Computed values

Compound	Symmetry	Case	Theory	Remark	Result	lab value
HfZrO4	P-4m2	-	optB88-vdW	without LO-TO splitting	highest-frequency Γ mode without LO–TO splitting 648 cm⁻¹	-
cubic LuNi4Sn intermetallic	F-43m, cubic	-	PW91	-	density of electronic states g(E) within roughly 0.2 eV on either side of the Fermi level 0.886 states/eV per atom	-
trigonal hafnium tungsten molybdenum nitride (HfWMo2N4)	P3m1, trigonal	at 10 GPa	DFT (PBEsol)	-	cell volume per atom 10 Å3/atom	-
orthorhombic BAl3Sb4	Pmm2, orthorhombic	-	r2SCAN meta-GGA	-	crystallographic density D_x 4.484 g/cc; average nearest-neighbor distance 2.546 Å; lattice parameter a 4.185 Å; lattice constant b 5.313 Å; lattice parameter c 9.639 Å; ⟨d_NN⟩ (B site, 5-fold coordination) 2.484 Å	-
orthorhombic Ge7Si	Cmm2, orthorhombic	-1% biaxial strain in the (001) plane	Tersoff (force field)	-	energy relative to the unstrained structure 2.478 meV atom⁻¹; mean in-plane normal stress in the tension-positive convention -1.829 GPa	-
trigonal Sn4Pb4C5Ge3	P3m1, trigonal	-	rev-vdW-DF2	-	cell volume per atom 22 Å3/atom	-
trigonal rubidium silver bromide (RbAgBr2)	P-3m1, trigonal	-	HSE06+D3(BJ)	-	calculated band-gap energy 3.6 eV	-
cubic thallium cerium fluoride (Tl3CeF6)	Fm-3m, cubic	-	WC	-	density of electronic states g(E) within roughly 0.2 eV on either side of the Fermi level 0.991 states/eV per atom; spin polarization P close to the Fermi level 77.44 %; maximum spin magnetic moment on a single atom 0.646 μB	-
Cs2NaI3	P-3m1	-	DFT (PBEsol)	without LO-TO splitting	highest-frequency Γ mode without LO–TO splitting 129 cm⁻¹	-
In5N2As3	C2	-	PET-OMat-S+D3(BJ) (machine-learned potential)	-	formation enthalpy 0.0 eV/atom	-
tetragonal lead hafnium niobium oxide (Pb2HfNbO6)	P4/mmm, tetragonal	+0.75% biaxial strain in the (001) plane	PET-MAD-S 1.6 (machine-learned potential)	-	cell volume per atom 14 Å3/atom	-
orthorhombic Ti3WIrCu5 intermetallic	Amm2, orthorhombic	-	BLYP	-	cell volume per atom 15 Å3/atom	-
Mg5ZnS5Se	P2	-	HSE06 hybrid DFT	-	calculated band-gap energy 4.1 eV	-
trigonal Co2Pd intermetallic	P-3m1, trigonal	+1.5% uniaxial strain along [0001], other dimensions held	DFT (PBE)	-	average nearest-neighbor distance 2.506 Å; shortest bond length from Pd to its first coordination sphere 2.629 Å; distance from Pd to its farthest first-shell neighbor 2.705 Å	-
Ag3Sb	P-6m2	+2% biaxial strain in the (0001) plane	DFT (PBEsol)	doubtful	density of electronic states g(E) within roughly 0.2 eV on either side of the Fermi level 0.370 states/eV per atom; average v_F 9.200 10⁵ m/s	-
tantalum tungsten telluride (TaWTe4)	-	two-dimensional crystal	revPBE	-	work function Φ 4.6 eV	-
trigonal Ta4CN	P31m, trigonal	+0.5% biaxial strain in the (0001) plane	DFT (PBEsol)	-	density of electronic states g(E) within roughly 0.4 eV on either side of the Fermi level 0.335 states/eV per atom; energy relative to the unstrained structure 0.980 meV atom⁻¹; mean in-plane normal stress in the tension-positive convention 2.634 GPa	-
rhombohedral InGaAsBi	R3m, rhombohedral	on the lattice of InGaAsSb	PET-OMAD-S (machine-learned potential)	-	elastic tensor component C44 16.29 GPa; VRH Poisson's ratio 0.346; polycrystalline P-wave velocity 3.505 km/s; transverse elastic wave velocity in the polycrystal 1.702 km/s; Debye temperature (elastic) 186.7 K	-
cubic NiCuAl intermetallic	F-43m, cubic	-	DFT (PBE)	without LO-TO splitting	highest-frequency Γ mode without LO–TO splitting 287 cm⁻¹	-
rhombohedral manganese iron telluride (Mn2FeTe3)	R32, rhombohedral	-2.25% biaxial strain in the (0001) plane	DFT-LDA	-	magnetic moment per atom 1.5 μ_B/atom	-
Y2C2IBr	-	two-dimensional crystal, -3% uniaxial strain in its plane, at right angles to a shortest lattice vector	DFT (PBE)	doubtful: the k-mesh, or the interpolation on it, may be too coarse	density of electronic states g(E) within roughly 0.2 eV on either side of the Fermi level 0.294 states/eV per atom	-
NiCu2Al	Cmmm	-	SevenNet-l3i5 (machine-learned potential)	-	formation enthalpy -0.2 eV/atom	-
orthorhombic strontium calcium titanium oxide (SrCaTi2O6)	Imm2, orthorhombic	-	DFT (PBEsol)	-	CBM effective mass 0.72 m₀	-
tetragonal potassium lanthanum chromium oxide (KLaCr2O6)	P4/mmm, tetragonal	at 4 GPa	DFT-LDA	-	density of electronic states g(E) within roughly 0.2 eV on either side of the Fermi level 0.510 states/eV per atom; spin polarization P close to the Fermi level 98.16 %; maximum spin magnetic moment on a single atom 1.994 μB	-
PdMn2	P-3m1	-	PET-OMat-S (machine-learned potential)	not the ground state	minimum optical phonon frequency ω_min at the Γ point (imaginary modes negative) 90.59 cm⁻¹	-
monoclinic indium aluminum nitride (InAlN2)	Cm, monoclinic	-	DFT (PBEsol)	-	⟨d_NN⟩ (Al site, 4-fold coordination) 1.925 Å	-
trigonal tin dioxide	P3_221, trigonal	-	DFT (PBE)	-	average electronic part of the relative permittivity 4.235; static refractive index n(0) averaged over directions 2.058	SnO2 (P42/mnm): refractive index = 2 (mean index); SnO2 (rutile, P42/mnm): electronic permittivity = 3.92 (low temperature)
tetragonal iridium cobalt nickel germanide (IrCo2NiGe4)	P4/mmm, tetragonal	-	DFT (PBEsol)	-	cell volume per atom 13 Å3/atom	-
MgHg7O8	P3m1	-	DFT-LDA	-	calculated band-gap energy 0.0 eV	-
tetragonal calcium zirconium tin oxide (Ca2ZrSnO6)	P4/mmm, tetragonal	-	DFT-LDA	-	B_0 177 GPa	-
LaP3O8	Cm	-	TPSS	-	harmonic average of the effective mass of holes over crystal directions 1.784 m₀	-
rhombohedral Sn5C4Ge	R3m, rhombohedral	+0.75% biaxial strain in the (0001) plane	rev-vdW-DF2	-	density of electronic states g(E) within roughly 0.2 eV on either side of the Fermi level 0.184 states/eV per atom; energy relative to the unstrained structure 0.194 meV atom⁻¹; mean in-plane normal stress in the tension-positive convention 0.491 GPa	-